DFT results

Within PBEsol on r2SCAN geometries, the model's only Ta atom bonded to four N in the electrode in a stack of amorphous HfO2 between TaN(001) electrodes (remark: atoms' shifts narrowly missed their lab check; one small model of the interface) is found to have an initial-state core-level binding-energy shift (CLS) of Ta 4f relative to the mean for the electrode's interior sites of -0.48 eV.